Calculated properties

formula & space group & system & theory & surface energy [J/m²] \\
\hline
tetragonal Sn$_{2}$Ag$_{2}$Sr (101) & I4/mmm, #139 & - & r²SCAN+rVV10 & 0.89 \\
scheelite-type MoCaO$_{4}$ (001) & I4$_{1}$/a, #88 & - & r²SCAN & 0.56 \\
K2BaO2 & P-3m1 & (0001) surface & r²SCAN+rVV10 & 0.20 \\
orthorhombic Mg$_{2}$OSe (001) & Pmmn, #59 & - & r²SCAN & 0.47 \\